With DFT-r2SCAN, we obtain for CdHg2ZnTe4 in Pm a density ρ of 6.732 g/cm^3, a mean nearest-neighbour distance of 2.747 Å, a unit-cell parameter a of 7.492 Å, a lattice parameter b of 4.547 Å, a lattice parameter c of 7.888 Å and a conventional unit-cell parameter β of 90.04 °.

With rev-vdW-DF2, we obtain for CdCoS2 in P-4m2 (remark: not the ground state; doubtful: it relaxed to a cell whose proportions differ from the given one's by over 8%) a maximum site-projected spin moment of 2.293 μ_B.

With r2SCAN+D3(BJ)-ATM, we obtain for CuAgGe2N2O2 in Pm an ε(0) of 8.3.

Calculations on cesium hexafluoroosmate(V) in R-3m with DFT-HSE06 (remark: without LO-TO splitting) yield a top zone-centre optical mode of 692 cm^-1.

With DFT-PBEsol, we obtain for corundum-type Ti2O3 in R-3c (remark: doubtful) a phonon resistivity ρph perpendicular to c at T = 300 K of 118.4 uOhm cm, a phonon resistivity ρph parallel to c at T = 300 K of 138.1 uOhm cm, a λe-ph of 0.526 and an electron mean free path at 300 K of 4.006 nm.

Calculations on MgZn3S2Te2 in C2 (+1.6% uniaxial strain along [100]) with HISS yield a calculated minimum direct band gap of 3.110 eV, an energy difference ΔE with respect to the unstrained lattice of 1.170 meV atom⁻¹ and a uniaxial stress (tension positive) of 0.966 GPa.

Calculations on yttrium orthoaluminate in P2_1/m with TPSS (remark: doubtful: it includes the strain energy of another functional's geometry) yield a heat of formation of -3.38 eV atom⁻¹. Experimentally, YAlO3 (perovskite, Pnma) has a formation enthalpy of -1813.4 kJ/mol (298 K).

With r2SCAN+SOC, we obtain for Hf2PtPd in Amm2 a volume per atom of 18.5 Å³ per atom.

Calculations on Mg3MoN4 in Pmn2_1 with optB86b-vdW yield a calculated electronic band gap of 3.18 eV.

With DFT-PBEsol, we obtain for K2NiF4-type barium orthostannate (-0.5% uniaxial strain along [001]) a calculated electronic band gap of 2.76 eV.

Calculations on Ta2V3C2N3 in P-6m2 with r2SCAN+D3(BJ) yield a volume per atom of 9.6 Å³ per atom.

Calculations on Lu2SbTe in C2/m with GAM yield a N(E) within ~0.4 eV of EF of 0.385 states/eV per atom.

Calculations on strontium arsenide in P-3m1 with WC yield a volume per atom of 32.2 Å³ per atom.

Calculations on In3Al2P2Sb3 in R3m with DFT-PBEsol (remark: without LO-TO splitting) yield a top zone-centre optical mode of 400 cm^-1.

Calculations on InAlP2 in R3m (+1% biaxial strain in the (11-20) plane) with DFT-r2SCAN yield an out-of-plane strain normal to (11-20) of -0.627 %.

Calculations on lithium peroxide in P-6m2 with r2SCAN+D3(BJ)-ATM yield a ⟨ε∞⟩ of 2.750, a static refractive index n(0) averaged over directions of 1.658 and a birefringence Δn (ne − no) of 0.300.

With DFT-r2SCAN, we obtain for Sc4CS2 in Cmmm (on the lattice of Y4CS2) a N(E) within ~0.2 eV of EF of 0.765 states/eV per atom.

With DFT-PBEsol, we obtain for InAl2PAs2 in I-4m2 (at 1 GPa) (remark: without LO-TO splitting) a top zone-centre optical mode of 402 cm^-1.

Calculations on MgYSn2 in P4/mmm (+2.25% shear strain between [001] and [110]) with HISS yield a N(E) within ~0.2 eV of EF of 0.440 states/eV per atom, an average Fermi velocity of 7.260 10⁵ m/s, an energy difference ΔE with respect to the unstrained lattice of 0.961 meV atom⁻¹ and a τ of 0.435 GPa.

Calculations on Al4Se4BrClI2 in P1 (on the lattice of Al4Te4BrClI2) with HSE06+D3(BJ) (remark: without LO-TO splitting) yield a top zone-centre optical mode of 542 cm^-1.

Calculations on W2Nb2SSe7 in P3m1 with HISS yield a calculated electronic band gap of 0.00 eV.

Calculations on InTe in Fm-3m (-3% uniaxial strain along [111], other dimensions held) with CHGNet 0.3.0 (machine-learned potential) yield a lowest Γ-point phonon frequency excluding acoustic modes (imaginary reported as negative) of 20.56 cm^-1.

With TASK, we obtain for Al3As2Sb in P31m (on the lattice of Ga3As2Sb) a calculated electronic band gap of 2.28 eV.

With LDA (VWN), we obtain for AgHg2GaO4 in I-42m a N(E) within ~0.2 eV of EF of 0.305 states/eV per atom.